DFT results

LAK on r2SCAN geometries gives an O atom (neighbours Ga at 1.85 Å (which has 4 O), In at 2.05 Å (5 O), Zn at 2.09 Å (5 O); 2.68 Å from the defect) at an O vacancy (charge +2; the missing O was bonded to 1 In, 1 Ga and 1 Zn; nearest metals Ga at 2.3 Å, In at 2.5 Å, Zn at 2.7 Å, Ga at 2.7 Å and Ga at 3.2 Å) in InGaZnO₄ in the amorphous phase (remark: such values missed their lab check; a learned potential made the glass) a ¹⁷O quadrupole coupling C_Q (eQV_zz/h) of 5.55 MHz and a ηQ of 0.43.